First-principles data

* SnCo4Mn3 (P4/mmm, no. 123): PBE net magnetic moment μ 1.6 Bohr magnetons per atom
* Mg4OTe3 (P-43m, no. 215): PBE net magnetic moment μ 0.0 Bohr magnetons per atom